First-principles data

[DFT (PBE)] orthorhombic B₄Co₄Ni₃Pt [#38] (remark: doubtful: it includes the strain energy of another functional's geometry): energy of mixing from CoNiB and CoPtB in the Fmmm structure = -13.13 meV/atom